According to r2SCAN meta-GGA, monoclinic Mg2CuF8 [C2/m] (remark: doubtful: it includes the strain energy of another functional's geometry) has a formation energy of -2.57 eV/atom.
At the r2SCAN+rVV10 level, hexagonal ScZn2 [P63/mmc] shows a formation energy of -0.40 eV/atom.
At the GGA-PBEsol level, trigonal Pd2Cd5In [P3m1] shows a formation energy of -0.26 eV/atom.
According to BEEF-vdW, a two-dimensional crystal of monoclinic BiSb2GaSe6 [Cm] (1 layer) (remark: doubtful: it includes the strain energy of another functional's geometry) has a formation energy of -0.30 eV/atom.
According to rMS-RPBEl, tetragonal YSc4 [I4/mmm] (remark: doubtful: it includes the strain energy of another functional's geometry) has a formation energy of 0.08 eV/atom.
At the HSE06 hybrid DFT level, WRu5Si4 [P4/mmm] shows a formation energy of -0.70 eV/atom.
According to BLYP, orthorhombic Mn4CoNi3 [Fmm2] (remark: not the ground state; doubtful: it includes the strain energy of another functional's geometry) has a formation energy of 0.10 eV/atom.
According to SevenNet-l3i5 (machine-learned potential), Pd10Au2SbAs [I4/mmm] has a formation energy of -0.22 eV/atom.